Calculated properties

We ran GGA-PBEsol on UFe4C4 (I4/m) and found that its lowest optical phonon at the zone centre (negative if imaginary) is 113.5 cm⁻¹.
We ran optB88-vdW on Sc3Au2Al2Zn2 (Cm, #8) (remark: doubtful: it includes the strain energy of another functional's geometry) and found that its formation energy is -0.63 eV per atom.
We ran r²SCAN on AuAgO2 (R-3m, #166) and found that its volume is 15.2 Å³ per atom.
We ran r²SCAN on SrMg6Al2 (P4/mmm, #123) (+1.5% equibiaxial strain in (001)) and found that its lattice constant a is 4.681 Å, its lattice constant c is 10.01 Å, its density is 2.176 g/cm³, its mean distance to the nearest neighbour is 2.933 Å, its shortest distance from Sr to its first shell of neighbours is 3.558 Å and its longest distance from Sr to its first shell of neighbours is 3.723 Å.
When NaHSe (sodium hydrogen selenide) (P2_1/m, #11) (+1.5% shear deformation between [001] and [010]) is calculated with r²SCAN, the electron effective mass is 0.30 electron masses.
We ran GGA-PBEsol on W7Rh6 (R-3m, #166) and found that its density of states within about 0.4 eV of the Fermi level is 0.734 states/eV per atom.
When Pd2CuSn4 (C2/m, #12) is calculated with r²SCAN, the density of states within about 0.2 eV of the Fermi level is 0.314 states/eV per atom.
We ran SevenNet-0 (machine-learned potential) on Ti4CdC2As (P-6m2, #187) (remark: without LO-TO splitting) and found that its highest zone-center phonon is 503 cm⁻¹.